Calculated properties

AlGaCdSe<sub>2</sub>TeS [#1] / PET-OMAD-S+D3(BJ) (machine-learned potential) / Hill shear modulus 20.63 GPa / E<sub>Hill</sub> 52.86 GPa / Voigt-Reuss-Hill Poisson ratio ν<sub>VRH</sub> 0.281 / aggregate compressional wave velocity V<sub>P</sub> 3.671 km/s / v<sub>t</sub> (polycrystal) 2.024 km/s / Θ<sub>D</sub> (elastic) 230.2 K
Mn2GeSe4 [I-42m], -2.4% uniaxial strain along [001], other dimensions held / HSE12s / calculated band-gap energy 2.02 eV
ordered ZrS<sub>0.25</sub>Se<sub>1.5</sub>Te<sub>0.25</sub> [#156] / rVV10 / average volume per atom 26.3 Å³ per atom
AlAsSiS [P3m1] / r2SCAN+D3(BJ) / average volume per atom 22.4 Å³ per atom